DFT results

Compound  Space group  System  Theory  Remark  Result
Zn$_2$SnTe$_4$  P-42m  conduction-band electrons  r²SCAN + spin-orbit coupling  The undoped crystal's own electrons and holes change the coefficient by 10 μV/K or more up to 10¹⁹ per cm³ at 300 K, up to 10¹⁹ at 600 K and up to 10²⁰ at 900 K, and the second set's often at heavier doping and lower temperature too. Those values hang on the gap, and on giving electrons and holes the same relaxation time. r2SCAN usually makes a gap too narrow. HSE06 gives these bands a gap of 0.19 eV  peak relaxation-time-normalized power factor at 600 K with S at least 100 μV K⁻¹ in absolute value 9.4 ×10¹⁰ W/(m K² s); peak relaxation-time-normalized power factor at 900 K with S at least 100 μV K⁻¹ in absolute value 17 ×10¹⁰ W/(m K² s)
SrMg2CrN4  Pmn21  holes  HSE06 + spin-orbit coupling  -  peak thermoelectric power factor per relaxation time at 300 K 12 ×10¹⁰ W/(m K² s); peak thermoelectric power factor per relaxation time at 600 K 32 ×10¹⁰ W/(m K² s); peak thermoelectric power factor per relaxation time at 900 K 43 ×10¹⁰ W/(m K² s)